Formula, Symmetry, System, Functional, Remark, Sn 3d core-level shift (CLS) referenced to the ideal bulk crystal [eV]
rutile SnO2, "P42/mnm, No. 136", "oxygen divacancy (V_O–V_O), charge +2, atom: Sn with 4 O at 2.05 to 2.06 Å, 2.1 Å from the defect", HSE06 ΔSCF on r2SCAN geometries, "such values missed their lab check, which had only other elements", 0.66